DFT results

Calculations on solute Rh atoms in dititanium nitride (space group P4₂/mnm, No. 136) (element-rich limits at μi = μi(pure element) or where a vacancy formation energy reaches zero, other compounds neglected) with DFT (r2SCAN) (remark: not checked against measurements) yield an equilibrium interstitial diffusion activation energy Q in the Ti-rich limit, measured from its lowest-energy site of 1.84 eV and an equilibrium interstitial diffusion activation energy Q in the N-rich limit, measured from its lowest-energy site of 4.04 eV.
Calculations on Ti(NMe2)4 adsorbed on bare GaAs(110) (0.74 intact molecules per nm²) with ωB97M-V//r2SCAN+rVV10 (remark: the same calculation in r2SCAN+rVV10 missed its lab check) yield an adsorption energy E_ads (negative = exothermic) of -1.64 eV.
Calculations on interstitial C at the Σ7 (321)[-111] symmetric tilt grain boundary in bcc W (1 C atom per 0.38 nm² of GB, loaded normal to the GB at 0 K, lateral dimensions fixed, 60-site bicrystal, minimum width 5.5 Å, GB spacing 13 Å, strain relative to the clean bicrystal length, tension positive) with DFT-PBEsol (remark: not fully relaxed) yield a normal stress σ at a strain of 18% of 23.9 GPa.
Calculations on Ga migration by the vacancy mechanism in RuTi (space group Pm-3m) (on Ru's site, paired with a vacancy of Ru, rich limits set by the pure elements or spontaneous vacancies, ignoring other compounds) with PBEsol on r2SCAN geometries (remark: the same calculation in r2SCAN missed its lab check; an upper bound; diffusion in real samples may be far faster) yield an Ea for diffusion, equilibrium cv, Ru-rich of 6.78 eV and an Ea for diffusion, equilibrium cv, Ti-rich of 5.27 eV.
With r2SCAN on HSE06 geometries, we obtain for tungsten substituting for hafnium neighboring lutetium substituting for hafnium in monoclinic hafnium dioxide (charge -1, spin 1, about C1 symmetry, nucleus: O with 1 W at 1.99 Å, 1 Hf at 2.03 Å and 1 Lu at 2.27 Å, 1.99 Å from the atom with the most spin) a quadrupolar coupling constant χ of oxygen-17 of -2.52 MHz and an atomic spin population (Voronoi partitioning) of 0.066 electrons.
Calculations on an O atom (neighbours Ga at 1.82 Å (which has 4 O), Zn at 1.95 Å (4 O), Zn at 2.01 Å (4 O)) in a-GaZnO (Ga:Zn = 5:1) (no defects, quench #1, broadening = 1 eV, energy calibrated to expt. ZnO peak) with r2SCAN with half a core hole (remark: such values missed their lab check; a learned potential made the glass) yield an O K-edge onset energy (σ = 0.25 Mb) of 531.78 eV, an E_centroid (O K-edge XAS, 528–548 eV) of 539.03 eV, an O K-edge XAS peak position (1st of 4 peaks) of 533.9 eV, a position of the 2nd of 4 oxygen K-edge absorption peaks of 536.1 eV, a hν at O K-edge XAS peak 3 of 4 of 539.3 eV and a photon energy of the 4th of 4 absorption maxima at the oxygen K edge of 545.1 eV.
Calculations on polar orthorhombic (Pca21) HfO2 with Nd on 6.25% of the cation sites and compensating vacancies on 1.56% of the O sites ((111) film at +2% biaxial strain, one quasi-random Hf30Nd2O63 cell, uniform polarization reversal with the polar and spacer layers swapping roles) with DFT (LDA) (remark: not checked against measurements) yield an energy of the switched state relative to the initial state, with the dopant sites unchanged of 15.2 meV per formula unit and a half the switched polarization along c of 42.2 μC/cm².
With B2GP-PLYP-D3(BJ)//ωB97X-D3(BJ), we obtain for the gas-phase dissociative ionization e⁻ + NbO(OH)(OiPr)2 → NbO(OiPr)2⁺ + OH + 2 e⁻ (remark: not checked against measurements) a thermodynamic threshold (T = 0 K) of 11.85 eV.
Calculations on an O atom (bonded to 4 Hf at 2.11 to 2.59 Å; 4.5 Å from the defect's centre; 3.4 Å into the amorphous HfO2 from the other interface) at an O vacancy (charge +1; spin moment 1 μB; 4.1 Å into the amorphous HfO2 from the interface) in a stack of amorphous HfO2 on amorphous Al2O3 with PBEsol ΔSCF on HSE06 geometries (remark: atoms' shifts narrowly missed their lab check; one small model of the interface; includes a wider rearrangement of the stack) yield an O 1s binding-energy shift excluding final-state screening, vs. the same atom with no defect of 0.27 eV and a final-state (screening) contribution to the O 1s binding energy shift relative to the same atom in the defect-free structure of -0.08 eV.
Calculations on the reaction Si-O + NH3 → Si-NH2 + H-O of one molecule with one Si-O bond in non-crystalline SiOₓ of composition x = 1.5 (Si₄₄O₆₆ cell) (single site selected for low ETS, d(Si–O) = 1.64 Å, θ(Si–O–Si) = 141°, attacked Si bonded to 3 O + 1 Si, leaving O to 2 Si) with r2SCAN+rVV10 (remark: this method missed its lab check on reaction energies; the glass is a bond-switching model) yield a ΔrG at 25 °C and gas partial pressures of 1 bar each of 0.87 eV, a ΔrG at 400 °C and gas partial pressures of 1 bar each of 1.46 eV and a ΔrG at 900 °C and gas partial pressures of 1 bar each of 2.20 eV.
Calculations on Hf on Ga's site next to Li on Ga's site in beta-Ga2O3 (space group C2/m) (in its lowest form at each charge) with DD-r2SCAN (remark: the supercell may bias an open shell's anisotropy; not checked against measurements) yield a minimum principal component of the elastic dipole tensor for q = 0 (positive = expansive) of 11.0 eV, a P2 (q = 0), elastic dipole tensor eigenvalue with P1 ≤ P2 ≤ P3 (positive for expansion) of 13.2 eV and a largest principal value of the elastic dipole tensor in charge state 0 (positive for lattice expansion) of 15.5 eV.
With DFT-PBEsol, we obtain for diffusion of Ti along the Σ9 (221)[11̄0] symmetric tilt grain boundary of fcc Ir (remark: the same calculation in r2SCAN missed its lab check) a ΔE_seg (reference: most stable solute site in bulk Ir, negative = segregation favored) of -0.21 eV.
With hybrid DFT (HSE06), we obtain for Cl on O's site next to La on Zr's site in monoclinic ZrO2 (space group P21/c) (charge +1, spin 1/2, on the O site with 3 Zr at a mean 2.09 Å, about C1 symmetry, nucleus: O with 3 Zr at 2.22 to 2.32 Å and 1 Cl at 2.35 Å, with the most spin) (remark: this charge is never the stable one) a p contribution to the site's PAW-sphere spin magnetisation of 0.633 electrons.
With DFT (r2SCAN), we obtain for an added In atom in a-W₂C (relaxed from the largest voids, site-averaged) (remark: a learned potential made the glass) a net Bader charge on In at the saddle point of the lowest-barrier jump of 0.32 e, a Bader volume of In at the saddle point of the lowest-barrier hop of 15.8 Å³, a local magnetic moment of In at the transition state of the lowest-barrier jump of 0 Bohr magnetons and a closest-atom distance from In at the transition state of the lowest-barrier diffusion hop of 2.32 Å.
Calculations on an O atom (bonded to H, and to Si of the surface) of intact adsorbed OH on amorphous SiO2 with 4.1 Si-CH3 per nm² (coverage 0.69 per nm²) with r2SCAN on r2SCAN+rVV10 geometries (remark: one small patch, and a learned potential made the glass; at best metastable, as a reacted form is lower; a bond of the surface opens) yield a ground-state q_Bader(O) of -1.46 e, a Bader charge on core-ionised O, counting the hole's positive charge of -0.84 e and an adsorbate Bader electron gain in the core-hole state (overstates charge transfer) of 0.21.
With PBEsol ΔSCF on HSE06 geometries, we obtain for a Ge atom (bonded to 4 O at 1.74 to 1.76 Å; 5.4 Å into the amorphous GeO2 from the interface) in a stack of Ge(001)–GeO₂ interface (remark: atoms' shifts narrowly missed their lab check; one small model of the interface; a final state kept from drawing electrons into an empty level; includes this model's interface dipole) a ΔBE(Ge 2p) vs. the mean in the Ge interior of 2.12 eV, a Ge 2p XPS shift (initial-state part, referenced to the average peak position inside the Ge) of 0.14 eV and a screening contribution to the Ge 2p binding energy shift relative to the average in the interior of the Ge layer of 1.98 eV.
With HSE06 on r2SCAN+rVV10 geometries, we obtain for two GaSe-type Ga₂SSe layers, S-Ga-Ga-Se (from the bottom) on Se-Ga-Ga-S (from the bottom), AbbA BaaB stacked (sites labeled bottom to top, uppercase for anions and lowercase for cations) (remark: not checked against measurements) a valence band edge Ev relative to the upper vacuum level (at fractional position 0.14 along the line from Γ to K) of -6.154 eV, a proportion of the valence-band-edge state localised in layer 1 from the bottom of 50 %, a proportion of the valence-band-edge state localised in layer 2 from the bottom of 50 %, a vacuum-aligned CBM at M (top-side vacuum reference) of -3.451 eV, a share of the CBM partial charge density in layer 1 from the bottom of 50 % and a share of the CBM partial charge density in layer 2 from the bottom of 50 %.
With hybrid DFT (HSE06), we obtain for chlorine substituting for oxygen in amorphous InGaZnO₄ generated with a cooling rate of 270 K/ps (O site originally coordinated by Ga (1.84 Å), two Zn (2.05 and 2.18 Å) and In (2.14 Å)) (remark: a learned potential made the glass; not checked against measurements; one site in one model; includes a lasting rearrangement of the glass) an O vacancy filling energy relative to ½Cl₂ (q = 0 empty, q = +1 filled, EF at the CBM, negative if exothermic) of -1.80 eV and an O vacancy filling energy relative to ½Cl₂ (q = +2 empty, q = +1 filled, EF at the CBM, negative if exothermic) of -2.98 eV.
Calculations on atomic Cl on the Ru(10-11) surface (1.5 Cl atoms/nm², most stable site) with rev-vdW-DF2 yield a lowest of three vibrational eigenfrequencies with only the Cl atom free to move of 121 cm⁻¹, a Cl local vibrational mode (LVM) frequency, middle of three, host frozen of 136 cm⁻¹ and a highest of three vibrational eigenfrequencies with only the Cl atom free to move of 255 cm⁻¹.
Calculations on Zn on In's site next to a vacancy of In in bixbyite In2O3 (space group Ia-3) (on the In site with 6 O neighbours at a mean 2.18 Å and the In site with 6 O neighbours at a mean 2.19 Å, net spin 2 μB at charge 0 and 1 μB at charge -1) with DFT (r2SCAN) (remark: such values missed their lab check) yield a lattice relaxation energy in charge state 0, starting from the relaxed structure of charge state -1 of 0.72 eV.
Calculations on heavily Mn-doped 4H-SiC (P6_3mc) with 6.25% substitution on the Si sublattice (3.0×10²¹ cm⁻³) (r2SCAN cell dimensions of the dopant-free crystal, periodic neutral dopants, k site 4-fold coordinated by C, local point group 3m, spin-orbit effects excluded) with HSE06 on r2SCAN geometries (remark: not checked against measurements; another form is close in energy, and other methods may prefer it) yield a computed centroid of the second-lowest majority-spin Mn-d-derived gap state relative to E_VBM of 2.23 eV, a computed bottom of the second-lowest majority-spin Mn d level in the gap (above the valence band edge) of 2.13 eV, a computed top of the second-lowest majority-spin Mn d level in the gap (above the valence band edge) of 2.54 eV, a second-lowest majority-spin Mn-d gap level occupancy of 0.0 % and a share on Mn of the second-lowest majority-spin Mn d level in the gap of 46 %.
With r2SCAN-D4//ωB97X-D3(BJ), we obtain for the gas-phase protolysis WH(CH3O)Cp2 + CH3OH → W(CH3O)2Cp2 + H2 (remark: the same calculation in ωB97M-V missed its lab check on activation energies) a Δ‡H at 298 K (singlet PES, referenced to separated reactants) of 179.1 kJ/mol.
With rev-vdW-DF2, we obtain for EtCp adsorbed on Si-terminated NiSi2(111) precovered with 15.6 Si per nm² (1.15 nm² cell) a closest C(ads)–Si(surf) contact of 1.94 Å and a longest C-C bond length in the adsorbate of 1.52 Å.
Calculations on the model's 2 Al atoms bonded to three Mo and three O in the amorphous Al2O3 in a stack of amorphous Al2O3 between Mo(110) electrodes with PBEsol on r2SCAN geometries (remark: atoms' shifts narrowly missed their lab check; one small model of the interface; the stack has a lower, rebuilt form; the shift's zero is unsure by a few tenths of an eV; the frozen core made Al's shifts 12% off in test molecules) yield a mean Al 2p binding energy shift in the initial-state approximation, relative to the average binding energy in amorphous Al₂O₃ at 3–5.5 Å from the metal of -0.07 eV, an Al 2p ΔBE (initial state, min) vs. the a-Al₂O₃ average at 3–5.5 Å from the metal of -0.15 eV and a highest initial-state Al 2p chemical shift referenced to the mean peak position in amorphous Al₂O₃ between 3 and 5.5 Å from the metal of 0.02 eV.
With HSE06 ΔSCF on r2SCAN+rVV10 geometries, we obtain for a Hf atom (bonded to 3 N and 5 C, and to Ge of the surface) of intact adsorbed HfCp(NMe2)3 on clean Ge(100)-p(2×2) with buckled dimers (areal coverage of 0.78 per square nanometer) (remark: not checked against measurements; partly dissociated, with a bond stretched by over 18%; less sure, as electrons probably drifted into a level that the hole pulls down; less sure for a transition metal in a compound) a Hf 4f7/2 CLS (reference: Hf coordinated to 3 N and 5 C in a free CpHf(NMe2)3 molecule) of 0.84 eV.
Calculations on the gas-phase abstraction SiH(N(CH3)2)3 + O → SiH(N(CH2)(CH3))(N(CH3)2)2 + OH with transition-state theory with Eckart tunneling on ωB97M-V//ωB97X-D3(BJ) (remark: overstated, as the saddle lies below the reactants) yield a log₁₀ of the second-order rate constant (cm³ molecule⁻¹ s⁻¹) in the infinite-pressure limit at 100 °C of -11.1, a log₁₀ of the second-order rate constant (cm³ molecule⁻¹ s⁻¹) in the infinite-pressure limit at 200 °C of -11.2, a log₁₀ of the second-order rate constant (cm³ molecule⁻¹ s⁻¹) in the infinite-pressure limit at 300 °C of -11.3 and a log₁₀ of the second-order rate constant (cm³ molecule⁻¹ s⁻¹) in the infinite-pressure limit at 400 °C of -11.3.
With HSE06 on r2SCAN geometries, we obtain for a Zn atom (bonded to 3 O; to 4 O without the defect; 3.06 Å from the defect) at an O vacancy holding two H (charge 0; as two H on metals; the missing O was bonded to 2 Ga and 1 Zn; nearest metals Ga at 1.8 Å, Zn at 2.0 Å, Ga at 2.8 Å, Zn at 3.2 Å and Zn at 3.3 Å) in a-GaZnO (Ga:Zn = 1:5) (remark: such values missed their lab check; a learned potential made the glass; includes a lasting rearrangement of the glass) a nuclear quadrupole coupling constant C_Q of ⁶⁷Zn of 51.1 MHz.
With hybrid DFT (HSE06), we obtain for a copper interstitial defect neighboring nitrogen substituting for oxygen in sapphire (aluminium oxide) (charge +3, spin 3/2, about C1 symmetry, nucleus: O with 4 Al at 1.85 to 1.98 Å, 2.58 Å from the atom with the most spin) a smallest-magnitude principal value of the ¹⁷O hyperfine tensor of -1.28 MHz, an intermediate-magnitude principal value of the ¹⁷O hyperfine tensor of -1.41 MHz, a ¹⁷O A-tensor eigenvalue of largest magnitude of -12.3 MHz and a core spin-polarisation contribution to A_iso(¹⁷O) of 2.81 MHz.
Calculations on interstitial O near the interface of amorphous Al2O3 on amorphous In3GaZn2O8 (2.7 Å into the amorphous In3GaZn2O8 from interface 1, bonded to 1 In + 1 O + 1 Zn at charge +1, bonded to 2 Ga + 1 In at charge -2) with HISS (remark: one site in one model; the glass itself may hold the carrier; the defect moves or rebonds away from this site; not converged with the cell's size; the same calculation in HSE06 missed its lab check) yield a thermodynamic transition level ε(0/-2) relative to the valence band maximum of amorphous In₃GaZn₂O₈ of 2.25 eV.
Calculations on an O atom (neighbours Zn at 1.83 Å (which has 3 O), Zn at 1.97 Å (5 O), In at 2.04 Å (4 O); 2.59 Å from the defect) at an O vacancy (charge +2; the missing O was bonded to 1 In and 3 Zn; nearest metals Zn at 1.9 Å, Zn at 2.3 Å, Zn at 2.4 Å, In at 2.5 Å and In at 3.3 Å) in a-InZnO (In:Zn = 2:1) with LAK with a full core hole on r2SCAN geometries (remark: such values missed their lab check; a learned potential made the glass) yield an O K-edge absorption onset shift relative to the same atom without the defect of 0.11 eV and a centre-of-gravity shift of the O K-edge absorption spectrum with respect to the same atom in the defect-free cell of -0.30 eV.
With rev-vdW-DF2, we obtain for Co(CH₃C(O)CC(CH₃)O)(ads) on CoSi₂(110) terminated by a mixed Co/Si layer a net Bader charge of the adsorbate of -1.61 e, a Δφ on adsorption at 1.21 nm² per adsorbate of -0.83 eV and a highest harmonic vibrational frequency of the adsorbate of 3062 cm⁻¹.
Calculations on diffusion of the interstitial N along the (101)[010] symmetric tilt grain boundary in θ-CuAl2 with DFT (r2SCAN) (remark: not checked against measurements; a lower structure of the clean boundary exists) yield a defect segregation energy with respect to bulk CuAl₂ (negative = bound) of -0.51 eV.